Calculated properties

amorphous In-Zn oxide (In:Zn = 1:2), O atom (bonded to 2 In and 2 Zn at 1.97 to 2.23 Å), defect-free, quenched sample 6 by HSE06 on r²SCAN geometries (remark: such values missed their lab check; a learned potential made the glass) => ¹⁷O quadrupole coupling constant (C_Q) 2.14 MHz
ordered Hf$_{0.5}$Zr$_{0.5}$O$_{2}$ (Pc, monoclinic), titanium–aluminum defect pair (Ti$_\text{Hf}$–Al$_\text{Zr}$), polar orthorhombic phase, Hf and Zr in alternate (001) planes, charge -2, spin 1/2, about C1 symmetry, nucleus: Hf with 7 O at 2.02 to 2.31 Å, 3.78 Å from the atom with the most spin by DD-PBE0 on HSE06 geometries (remark: hardly checked against measurements for such a metal; the isotropic part lacks core polarization) => ¹⁷⁷Hf Fermi contact hyperfine interaction 2.83 MHz, axial part (A∥ − A$_{iso}$)/2 of the ¹⁷⁷Hf hyperfine tensor 0.27 MHz
zinc-blende InP (F$\bar{4}$3m, cubic), phosphorus–cadmium defect pair (P$_\text{In}$–Cd$_\text{In}$), charge +1, Cs symmetry, local vibrational mode: the highest of 9 found about its light atoms by HSE06 at r²SCAN's lattice (remark: further local modes may be missing) => harmonic wavenumber for a supercell of 64 lattice sites with single-k-point sampling 413 cm-1
the aqueous cleavage of the Sn-O bond of Sn(CH3)2(OH)-OSn(OH)2CH3 (a cluster model of a tin-oxo resist) by HF, 3 further explicit waters, etchant at 1 mol/L, a path on which the metal first binds the new group by r²SCAN-D4/SMD//B3LYP-D4 (remark: this method missed its lab check; the metal has fewer neighbors than in many solids, so may react far more easily than its film; the metal may hold too few waters; ωB97M-V's barriers on metals are below measured ones; forms with a further bridge, which can be much lower, were left out) => ΔG‡ at 25 °C (maximum rise in G from the reactants or any prior minimum) 31.5 kJ/mol, base-10 logarithm of the per-bond Eyring rate in s⁻¹ at 25 °C and an etchant concentration of 1 mol L⁻¹ 7.3
rs-CaO (16-f.u. supercell, 1 Ca replaced with Zn), monodomain I4mm crystal, stress-free lattice, a ≤ b ≤ c in the pseudocubic frame, fixed-strain values at 0 K by r²SCAN+rVV10 with PBEsol's Born charges and ε∞ (remark: not checked against measurements; functionals give different space groups) => effective k value along c over ±1 MV/cm 25.5, induced polarization at 1 MV/cm in the stiffer direction along the c axis 1.82 μC/cm², stored energy per unit volume at 1 MV/cm applied along c in the stiffer sense 0.87 J/cm³, change in c-axis polarization on applying 1 MV/cm along c with the softer polarity 2.52 μC/cm², stored energy density at 1 MV/cm along c (softer field polarity) 0.89 J/cm³
a Si dangling bond (backed by two Si and one O) near the interface of HfO2/SiO2 on Si(001) (model 2), 0.5 Å into the Si from interface 1, the upper (001) face of Si against SiO2, total charge 0, reaction: Si• + HF → Si-F + H by r²SCAN+rVV10 (remark: one path at one site in one model; the released atom ends up bonded, not free; not checked against measurements) => E$_{TS}$ − E$_{FS}$ 2.99 eV
bare RuAl(110), surface Al atom (bonded to 6 Ru and 4 Al, and to Mg of the adsorbate; 0.1 Å below the adsorbate-free surface's top heavy atom; one of 2 alike) beside intact adsorbed MgCp2, coverage 1.00 per nm² by PBEsol ΔSCF on r²SCAN+rVV10 geometries (remark: its lab check passed, but had no case like this; partly dissociated, with a bond stretched by over 18%; its calibration, in a metal, may not carry over; at best metastable, as a reacted form is lower) => Al 2p3/2 binding energy (referenced to the Fermi level, calibrated to one measured line) 71.93 eV
HF-assisted oxidation by H$_{2}$O$_{2}$ in water of the Ge-Si bond in a GeH(SiH$_{3}$)(OH)-SiH$_{3}$ cluster representing SiGe, 3 additional explicit water molecules, 1 M preassociated etchant, stepwise oxidation by PBE0-D3(BJ)/SMD//B3LYP-D4 (remark: this method missed its lab check; ωB97M-V's barriers for Ge and SiGe are far above those from measured etch rates) => ΔG‡ at 25 °C (maximum rise in G from the reactants or any prior minimum) 77.9 kJ/mol, lg(k/s⁻¹) per bond from Eyring theory at 25 °C and c(preassociated etchant) = 1 mol/L -0.9
α-Ga2O3 (R-3c), interstitial Zn, charge +2, no free-carrier scattering, 1e20 defects/cm³, averaged over directions by r²SCAN + T-matrix and Boltzmann transport (remark: this method missed its lab check on dopants that give free carriers; the defect's scattering is probably a little low) => κ$_{lat}$ at 300 K with defect-induced IFC changes alone (defect mass set to zero) 13.1 W m-1 K-1
MgO (Fm$\bar{3}$m, cubic), mercury atom occupying a magnesium lattice site (Hg$_\text{Mg}$), charge +2, spin 1, about Oh symmetry, nucleus: Hg with 6 O at 2.15 to 2.16 Å, part of the defect and with the most spin by DD-PBE0 on HSE06 geometries (remark: the isotropic part lacks core polarization) => isotropic hyperfine constant a$_{iso}$ of mercury-199 -1944 MHz, anisotropic ¹⁹⁹Hg hyperfine constant b (A∥ = a + 2b) 0.00 MHz
intermediate in the aqueous cleavage of the Si-H bond of SiH-H on an edge of a ten-atom cage cut from silicon and capped with H, as on a (100) face (a cluster model of silicon) by HF2⁻ with NH4⁺, 3 further explicit waters, etchant at 1 mol/L, its parts already together, associative path; at this point: adduct by B3LYP-D4/C-PCM => Si–H(leaving group) distance 1.491 Å, length of the new Si-F bond 1.855 Å, angle subtended at the central atom by the added group and the leaving group 88 deg
4H-SiC, titanium–fluorine defect pair (Ti$_\text{Si}$–F$_\text{C}$), 4H structure, net charge -1, at the C position with 4 Si atoms 1.89 Å away and the Si position with 4 C atoms 1.89 to 1.90 Å away by DFT (r2SCAN) => QTAIM charge of a single Si atom 2.3 Å away from the defect centre 1.78 e, QTAIM charge of a single Si atom 2.4 Å away from the defect centre 1.73 e, QTAIM charge of a single C atom 2.4 Å away from the defect centre -2.57 e, QTAIM charge of a single C atom 2.5 Å away from the defect centre -2.58 e, QTAIM charge of a single Si atom 2.5 Å away from the defect centre 2.86 e, QTAIM charge of a single C atom 2.9 Å away from the defect centre -2.54 e
corundum (Al$_{2}$O$_{3}$), chromium atom occupying an aluminum lattice site (Cr$_\text{Al}$), q = +1, S = 1, approximate C1 symmetry by r²SCAN on HSE06 geometries => total spin population on the Al atoms 0.03 electrons, total spin population on the Cr atoms 1.94 electrons, total spin population on the O atoms 0.03 electrons
gaseous Ta(allyl)Cl4, name: (allyl)tetrachlorotantalum by binary-encounter-Bethe (BEB) theory on G0W0 levels//ωB97X-D3(BJ) (remark: not checked against measurements) => electron-impact ionisation rate coefficient for Maxwellian electrons at kT = 2 eV 5.7e-16 m³/s, electron-impact ionisation rate coefficient for Maxwellian electrons at kT = 3 eV 5.2e-15 m³/s, electron-impact ionisation rate coefficient for Maxwellian electrons at kT = 5 eV 3.6e-14 m³/s, electron-impact ionisation rate coefficient for Maxwellian electrons at kT = 10 eV 1.9e-13 m³/s
gaseous Fe(C14H15)(C5Me5) (C14H15 has SMILES Cc1c2c(c(C)[c-]3cccc13)CCC2), from the crystal with space group P-1, 2 formula units per primitive cell by r²SCAN on an unrelaxed geometry taken from a crystal => S = 1 state energy relative to S = 0 136 kJ/mol, S = 2 state energy relative to S = 0 259 kJ/mol
zinc-blende GaAs (F-43m), C on As's site next to a vacancy of As, net spin 0 μB at charge +2 and 1 μB at charge +1 by hybrid DFT (HSE06) (remark: one charge is never the lowest (negative U); such values missed their lab check) => Franck–Condon shift d$_{FC}$ in charge state +2, from the geometry of charge state +1 0.56 eV, electron–phonon coupling strength (Huang–Rhys factor) in charge state +2, from the geometry of charge state +1 44, effective phonon energy ħΩ in charge state +2, along the +2/+1 configuration coordinate 13 meV, Franck–Condon shift d$_{FC}$ in charge state +1, from the geometry of charge state +2 0.35 eV, electron–phonon coupling strength (Huang–Rhys factor) in charge state +1, from the geometry of charge state +2 30, effective phonon energy ħΩ in charge state +1, along the +2/+1 configuration coordinate 11 meV
clean Pt(111), ordered monolayer of the phosphonic acid C6H2F5O3P (R-PO(OH)2 → RPO3H* + ½ H2, R = pentafluorophenyl), molecular coverage 3 nm⁻², 1 per periodic cell by rev-vdW-DF2 => avg. no. of bonds to substrate 2 per molecule, average O–Pt bond length (molecule–surface) 2.17 Å
initially bare Ge(100), with buckled dimers (p(2×2)), then modified (added Br: 6.3 per nm²), recoil ejection of GeBr from the surface, kick along the outward normal to the group GeBr as a whole, which has 3 Ge-Ge bonds to the surface and whose Ge lies 2.18 Å below the highest atom, 1.28 nm² cell at 0 K, one trajectory after a recoil of 7.012 eV by r²SCAN molecular dynamics => potential energy change at 17.18 fs 0.71 eV, potential energy change at 39.28 fs 2.25 eV, potential energy change at 60.11 fs 3.16 eV, potential energy change at 88.26 fs 3.75 eV, potential energy change at 118.31 fs 4.18 eV, potential energy change at 154.31 fs 4.44 eV
gas-phase dissociation BMe2(OPh)⁺ → BMe(OPh)⁺ + CH3 by ωB97M-V//ωB97X-D3(BJ) (remark: not checked against measurements) => reaction energy for dissociation at 0 K 1.81 eV
ordered GeSe$_{0.25}$S$_{0.75}$ (P$\bar{1}$, triclinic), interstitial phosphorus (P$_\text{i}$), alloy with ordered site occupancies by r²SCAN+rVV10 with HSE06 band edges (remark: a lower state may be missing) => E(+/−) - E$_{VBM}$ 0.19 eV, E$_{CBM}$ - E(+/−) 1.43 eV
bixbyite Y$_{2}$O$_{3}$, iron atom occupying an yttrium lattice site (Fe$_\text{Y}$), Y site with O coordination number 6 and average bond distance 2.28 Å, supercell moment 3 μB for charge +2, 4 μB for charge +1 by hybrid DFT (HSE06) (remark: such values missed their lab check) => luminescence band width at 0 K for capture of an electron by the defect with charge +2 0.61 eV
PdSi (Pnma), Cl on Si's site by DFT-PBEsol (remark: not checked against measurements; a lower pair with a displaced host atom isn't counted) => relative formation energy of Cl (most stable site = 0) under extreme Si-rich conditions, at which a native defect forms at no energy cost 0.70 eV
the gas-phase dissociative electron attachment e⁻ + Co(CO)2(NO)(thf) → Co(CO)2(thf)⁻ (as loosely held pieces) + NO, thf: tetrahydrofuran by ωB97M-V//ωB97X-D3(BJ) (remark: not checked against measurements; spin-contaminated; a ground state's spin is unsure) => minimum energy thermochemically required for the reaction at 0 K 1.46 eV
Pt(MeCp)Me3 adsorbed on Si(100)-(2×1), with one NH2 and one H on each dimer, and every NH2 on the same side of the row, adsorbed without dissociation, 0.85/nm² by HSE06-D3//r²SCAN+rVV10 (remark: not checked against measurements) => E$_{slab}$+ads − E$_{slab}$ − E$_{ads}$,free -0.75 eV